{"formula": "MoN", "sg": "P6_3/mmc", "case": "(10-10) face, film 12.3 angstroms in thickness", "xc": "PBEsol", "electronic DOS in a window of about ±0.2 eV centered on the Fermi energy [states/eV per atom]": 0.521}